DFT results

compound, symmetry, system, theory, remark, result
trisilicon tetranitride, "P31c, #159", "α-Si3N4-type, (11-20)[0001] shear, other stresses relaxed", PBEsol, "the indices depend on the axes' setting, which may be turned 180° about c from the usual one", shear stress (true) at 21% applied shear strain 23.8 GPa; shear stress (true) at 24.5% applied shear strain 26.6 GPa; shear stress (true) at 28% applied shear strain 28.1 GPa; shear stress (true) at 28.9% applied shear strain 28.0 GPa; shear stress (true) at 29.8% applied shear strain 25.1 GPa; shear stress (true) at 31.5% applied shear strain 23.8 GPa
SiC, P63mc, "wurtzite structure, in shear on (10-10) along [-12-10], other stresses relaxed", r2SCAN, -, shear stress (true) at 1.4% applied shear strain 3.00 GPa; shear stress (true) at 3.5% applied shear strain 7.47 GPa; shear stress (true) at 7% applied shear strain 14.7 GPa; shear stress (true) at 10.5% applied shear strain 21.4 GPa; shear stress (true) at 14% applied shear strain 27.3 GPa; shear stress (true) at 17.5% applied shear strain 32.4 GPa
zinc telluride, "F-43m, #216", pure shear stress on the (111) plane in the [1-10] direction, r2SCAN, -, shear stress (true) at 1.4% applied shear strain 0.28 GPa; shear stress (true) at 3.5% applied shear strain 0.69 GPa; shear stress (true) at 7% applied shear strain 1.35 GPa; shear stress (true) at 10.5% applied shear strain 1.95 GPa; shear stress (true) at 14% applied shear strain 2.48 GPa; shear stress (true) at 17.5% applied shear strain 2.94 GPa
titanium disilicide, "Cmcm, #63", "C49 structure, axes a < c < b, shear on (010) along [100], all other stresses relaxed", RPBE, past the first instability in r2SCAN, shear stress (true) at 21% applied shear strain 14.8 GPa; shear stress (true) at 22.8% applied shear strain 14.8 GPa; shear stress (true) at 23.6% applied shear strain 14.7 GPa; shear stress (true) at 24.5% applied shear strain 12.7 GPa
germanium, "Fd-3m, #227", "ordered alloy with In substituting for 1 of 16 Ge atoms, charge-neutral Ge15In cell with F-43m symmetry, sheared on the (111) plane in the [11-2] direction, remaining stresses relaxed to zero", PBEsol, -, shear stress (true) at 1.4% applied shear strain 0.36 GPa; shear stress (true) at 3.5% applied shear strain 0.94 GPa; shear stress (true) at 7% applied shear strain 1.83 GPa; shear stress (true) at 10.5% applied shear strain 2.67 GPa; shear stress (true) at 14% applied shear strain 3.33 GPa; shear stress (true) at 17.5% applied shear strain 3.83 GPa
BP, F-43m, "in shear on (111) along [1-10], other stresses relaxed", r2SCAN, -, shear stress (true) at 21% applied shear strain 26.4 GPa; shear stress (true) at 24.5% applied shear strain 28.4 GPa; shear stress (true) at 28% applied shear strain 29.6 GPa; shear stress (true) at 31.5% applied shear strain 30.5 GPa; shear stress (true) at 35% applied shear strain 30.3 GPa; shear stress (true) at 38.5% applied shear strain 26.1 GPa
AlNTi2, "P63/mmc, #194", "MAX phase, shear system (10-10)[-12-10], all other stress components held at zero", r2SCAN, -, shear stress (true) at 1.4% applied shear strain 1.85 GPa; shear stress (true) at 3.5% applied shear strain 4.60 GPa; shear stress (true) at 7% applied shear strain 8.98 GPa; shear stress (true) at 10.5% applied shear strain 12.8 GPa; shear stress (true) at 14% applied shear strain 16.1 GPa; shear stress (true) at 17.5% applied shear strain 19.1 GPa
platinum monosilicide, "Pnma, #62", "MnP-type phase, lattice parameters b < a < c, shear deformation in the (010)[100] system with relaxation of the other stresses", r2SCAN, "in r2SCAN the structure is unstable, or nearly so, even before it's strained", shear stress (true) at 21% applied shear strain 5.69 GPa; shear stress (true) at 24.5% applied shear strain 6.18 GPa; shear stress (true) at 28% applied shear strain 6.61 GPa; shear stress (true) at 29.8% applied shear strain 6.64 GPa